Computed values

Compound, Symmetry, Theory, Volume [Å^3/atom]
Sc2AsSe, C2/m, SG4, 19.7
Ti2Mo2SSe7, P3m1, rVV10, 21.7